According to r2SCAN, lanthanum yttrium gallium oxide (La<sub>2</sub>YGaO<sub>6</sub>) (P2<sub>1</sub>/c, monoclinic) has an E<sub>f</sub> of -3.33 eV per atom. According to r2SCAN, barium magnesium indium nitride (BaMg<sub>2</sub>In<sub>2</sub>N<sub>4</sub>) (I4<sub>1</sub>/a, tetragonal) has an E<sub>f</sub> of -0.58 eV per atom. At the r2SCAN level, manganese scandium nitride (MnScN<sub>2</sub>) (P2<sub>1</sub>/c, monoclinic) shows an E<sub>f</sub> of -1.37 eV per atom. At the r2SCAN level, the Pr-Pt compound Pr<sub>7</sub>Pt<sub>3</sub> (P6<sub>3</sub>mc, hexagonal) shows an E<sub>f</sub> of -0.80 eV per atom.